Computed values

Q: What does LDA give for a sheet of InGa3Se4 in Cm (2 layers) (remark: doubtful)?
A: The IP is 5.8 eV.

Task: estimate the r2SCAN result for CdZn₂Te₃ in Cmc2₁, orthorhombic.
Answer: V/N 31 Å3/atom

Q: What does r2SCAN give for CrMnRuSb in F-43m, cubic?
A: The net magnetization is 2.0 μB/atom.

Task: estimate the PBEsol result for BaPd₄Ge₄ in I4/m, tetragonal.
Answer: electronic DOS in a window of about ±0.2 eV centered on the Fermi energy 0.306 states/eV per atom

Q: What does PET-OMAD-S (machine-learned potential) give for GaAl₄P₂As₃ in R3m, rhombohedral?
A: The enthalpy of formation is -0.5 eV/atom.

Q: What does r2SCAN give for a substitutional indium impurity at the gold site (In_Au) (site 1 of 3) in Ba₂Au₄Sn₃Sb in C222, orthorhombic (1 of 12 replaced)?
A: The electronic DOS in a window of about ±0.4 eV centered on the Fermi energy is 0.384 states/eV per atom.

Q: What does r2SCAN+SOC give for O substituting for C (site 4 of 6) in Ti2Ta2AlC3 in P3m1 (16.7% O)?
A: The electronic DOS in a window of about ±0.4 eV centered on the Fermi energy is 0.331 states/eV per atom.

Task: estimate the PET-MAD-S 1.6 (machine-learned potential) result for Pb₂HgF₆ in Immm, orthorhombic.
Answer: K_0 81 GPa

Q: What does r2SCAN give for NbRh in P2₁/m, monoclinic?
A: The a is 2.823 Å, the b-axis lattice constant is 4.606 Å, the c-axis lattice parameter is 4.905 Å, the crystallographic density D_x is 10.27 g/cm³, the average nearest-neighbor distance is 2.612 Å and the angle β between the conventional lattice vectors a and c is 96.64 °.

Task: estimate the rSCAN result for WPt₈ in I4/mmm, tetragonal.
Answer: electronic DOS in a window of about ±0.4 eV centered on the Fermi energy 0.820 states/eV per atom

Q: What does BEEF-vdW give for Rh₄InSe₈ in I-4m2, tetragonal?
A: The electronic DOS in a window of about ±0.4 eV centered on the Fermi energy is 0.575 states/eV per atom.

Q: What does LDA give for a neutral selenium-on-tellurium antisite (Se_Te) in a sheet of Hf₃S₂SeTe₃ (periodic cell with 36 atoms)?
A: The IP is 5.0 eV.

Task: estimate the HISS result for BaCaBiBr in R-3m, rhombohedral.
Answer: computed smallest valence-to-conduction band gap at the same k-point 2.697 eV

Task: estimate the r2SCAN+D4 result for a substitutional oxygen impurity at the fluorine site (O_F) (2-fold site) in NaAgTl₂F₆ in R3, rhombohedral (1 of 18 replaced).
Answer: total spin moment m_s of the cell 1 Bohr magnetons and largest on-site spin moment 0.478 Bohr magnetons

Q: What does HSE06 give for a thin film exposing the (001) face of IrPt (thickness of about 8 Å, with substitution of the outermost Ir by Rh)?
A: The vacuum work function is 5.4 eV.

Q: What does HSE06 give for a neutral sulfur vacancy (V_S) (next to 2 Mo and 1 Ta) in a sheet of TaMo₂S₆ (periodic cell with 27 atoms)?
A: The vacuum work function is 5.8 eV.

Q: What does PET-OMat-S (machine-learned potential) give for IrCoGe₂ in Fm-3m, cubic (remark: without LO-TO splitting)?
A: The ω_max(Γ) is 178 cm^-1.

Task: estimate the r2SCAN result for the (110) Hf₅RuRh₄ surface in P4/mmm, tetragonal (t_film = 4.6 Å).
Answer: average nearest-neighbor distance 2.611 Å, slab thickness between the outermost nuclei 2.340 Å and shortest interatomic distance 2.604 Å

Task: estimate the r2SCAN result for a substitutional copper impurity at the manganese site (Cu_Mn) in Sc₂MnS₄ in C2/m, monoclinic (1 of 4 replaced).
Answer: a 13.54 Å, b-axis lattice constant 3.684 Å, c-axis lattice parameter 6.390 Å, ⟨d_NN⟩ (dopant site, 6-fold coordination) 2.556 Å and change in cell volume per atom -1.299 %

Task: estimate the r2SCAN result for a substitutional phosphorus impurity at the arsenic site (P_As) in chalcopyrite zinc tin arsenide in I-42d, tetragonal (1 of 16 replaced).
Answer: computed largest gap near E_F 0.376 eV and computed gap between the highest occupied and lowest unoccupied levels 0.376 eV
In experiments on undoped ZnSnAs2 (I-42d), the band gap is 0.7 eV.

Q: What does HSE06 give for VPd₂Au₂ in I4/mmm, tetragonal (remark: doubtful: it includes the strain energy of another functional's geometry)?
A: The enthalpy of formation is -0.2 eV/atom.

Task: estimate the r2SCAN+SOC result for LiCu2Ag2Zn4 in Immm.
Answer: V/N 14 Å3/atom

Task: estimate the r2SCAN+SOC result for a neutral magnesium vacancy (V_Mg) (next to 12 Mg) in CaMg₁₄Hf in P-6m2, hexagonal (relative to the pure elements, supercell of 32 atoms) (remark: doubtful: it includes the strain energy of another functional's geometry).
Answer: formation energy E_f 0.9 eV

Q: What does MACE-MPA-0 (machine-learned potential) give for the (001) BaAgI₃ surface in C2/m, monoclinic (t_film = 15.2 Å)?
A: The surface energy γ is 0.1 J/m².

Task: estimate the r2SCAN+SOC result for a neutral antimony-on-tellurium antisite (Sb_Te) (site 1 of 2) in Y₆Si₂SbTe₃ in P-1, triclinic (periodic cell with 36 atoms).
Answer: electronic DOS in a window of about ±0.4 eV centered on the Fermi energy 0.185 states/eV per atom

Task: estimate the LDA result for a substitutional selenium impurity at the chlorine site (Se_Cl) in SrH₄O₂Cl₂ in C2/c, monoclinic (1 of 8 replaced) (remark: doubtful: it includes the strain energy of another functional's geometry).
Answer: substitution energy 3.6 eV

Task: estimate the r2SCAN+rVV10 result for the (100) surface of VW8 in I4/mmm (9.4 Å film).
Answer: surface energy γ 4.7 J/m²

Task: estimate the HSE12 result for the (100) Ir₃RhAl₄ surface in I4/mmm, tetragonal (t_film = 6.3 Å).
Answer: vacuum work function 5.0 eV

Q: What does HSE12s give for Cu2GaAl3 in P-4m2 (remark: doubtful)?
A: The electronic DOS in a window of about ±0.4 eV centered on the Fermi energy is 0.260 states/eV per atom.

Task: estimate the PBEsol result for the (100) TiMo surface in Pmmn, orthorhombic (t_film = 8.9 Å).
Answer: computed electronic band gap 0.0 eV

Q: What does r2SCAN give for a neutral chromium-on-vanadium antisite (Cr_V) in VCr₃ in P4/mmm, tetragonal (32-atom supercell, Cr-rich conditions)?
A: The formation energy E_f is 1.0 eV.

Task: estimate the WC result for the (010) surface of Hf2S3 in C2/m (10.6 Å film).
Answer: electronic DOS in a window of about ±0.2 eV centered on the Fermi energy 0.447 states/eV per atom